DFT results

Task: estimate the optB86b-vdW result for a 6-layer WS2 film with stacking AbA BcB CaC BcB CaC AbA, lettered from the bottom (stacking order: bottom → top, anions: uppercase) (remark: not checked against measurements).
Answer: change in average atomic-site electrostatic potential from layer 1 to layer 2 (numbered from the bottom up) -49.6 mV, change in average atomic-site electrostatic potential from layer 2 to layer 3 (numbered from the bottom up) -56.7 mV, change in average atomic-site electrostatic potential from layer 3 to layer 4 (numbered from the bottom up) 56.5 mV, change in average atomic-site electrostatic potential from layer 4 to layer 5 (numbered from the bottom up) -57.4 mV and change in average atomic-site electrostatic potential from layer 5 to layer 6 (numbered from the bottom up) -64.3 mV

Task: estimate the LDA result for a 5-layer stack of InSe in AbbA BccB CaaC AbbA CaaC stacking (sites lettered from the bottom, anions in capitals) (remark: not checked against measurements).
Answer: change in average atomic-site electrostatic potential from layer 1 to layer 2 (numbered from the bottom up) 7.7 mV, change in average atomic-site electrostatic potential from layer 2 to layer 3 (numbered from the bottom up) -8.7 mV, change in average atomic-site electrostatic potential from layer 3 to layer 4 (numbered from the bottom up) -16.9 mV and change in average atomic-site electrostatic potential from layer 4 to layer 5 (numbered from the bottom up) -2.1 mV

Q: What does r²SCAN+rVV10 give for a 6-layer stack of WSe2 in AbA BcB CaC BcB CaC AbA stacking (sites lettered from the bottom, anions in capitals) (remark: not checked against measurements)?
A: The change in average atomic-site electrostatic potential from layer 1 to layer 2 (numbered from the bottom up) is -40.4 mV, the charge transfer (CT) in electrons from lower layer 1 to upper layer 2 is 1.35 ×10¹² cm⁻², the change in average atomic-site electrostatic potential from layer 2 to layer 3 (numbered from the bottom up) is -47.5 mV, the charge transfer (CT) in electrons from lower layer 2 to upper layer 3 is 1.47 ×10¹² cm⁻², the change in average atomic-site electrostatic potential from layer 3 to layer 4 (numbered from the bottom up) is 46.9 mV and the charge transfer (CT) in electrons from lower layer 3 to upper layer 4 is -1.50 ×10¹² cm⁻².

Task: estimate the HSE06 on r²SCAN+rVV10 geometries result for a 4-layer GaSe slab in the AbbA/BccB/CbbC/BaaB stacking order (stacking order: bottom → top, anions: uppercase) (remark: not checked against measurements).
Answer: change in average atomic-site electrostatic potential from layer 1 to layer 2 (numbered from the bottom up) -7.6 mV, change in average atomic-site electrostatic potential from layer 2 to layer 3 (numbered from the bottom up) 0.4 mV and change in average atomic-site electrostatic potential from layer 3 to layer 4 (numbered from the bottom up) -23.6 mV